{"formula": "Cs2AsTe3", "sg": "P21/c", "xc": "Meep, on r2SCAN+rVV10 with the gap of HSE06", "wire-grid extinction ratio (ER) at λ = 193 nm [dB]": 26.1, "transmission of the wire grid at 193 nm [%]": 28}
{"formula": "Fe7Ni5", "sg": "P4/mmm", "xc": "Meep, on r2SCAN", "wire-grid extinction ratio (ER) at λ = 193 nm [dB]": 10.2, "transmission of the wire grid at 193 nm [%]": 23}
{"formula": "MgZr2", "sg": "R-3m", "xc": "Meep, on r2SCAN", "wire-grid extinction ratio (ER) at λ = 193 nm [dB]": 10.6, "transmission of the wire grid at 193 nm [%]": 26}
{"formula": "YPdGa", "sg": "Pnma", "xc": "Meep, on r2SCAN", "wire-grid extinction ratio (ER) at λ = 193 nm [dB]": 15.5, "transmission of the wire grid at 193 nm [%]": 26}
{"formula": "La3Si6N11", "sg": "P4bm", "xc": "Meep, on r2SCAN with the gap of HSE06", "wire-grid extinction ratio (ER) at λ = 193 nm [dB]": 31.8, "transmission of the wire grid at 193 nm [%]": 23}
{"formula": "BaIn3Sn2", "sg": "P-3m1", "xc": "Meep, on r2SCAN+rVV10", "wire-grid extinction ratio (ER) at λ = 193 nm [dB]": 3.6, "transmission of the wire grid at 193 nm [%]": 27}
{"formula": "Fe6Si2B", "sg": "P-62m", "xc": "Meep, on r2SCAN", "wire-grid extinction ratio (ER) at λ = 193 nm [dB]": 25.8, "transmission of the wire grid at 193 nm [%]": 29}
{"formula": "Ti6Zn5In", "sg": "P4/mmm", "xc": "Meep, on r2SCAN", "wire-grid extinction ratio (ER) at λ = 193 nm [dB]": 27.2, "transmission of the wire grid at 193 nm [%]": 29}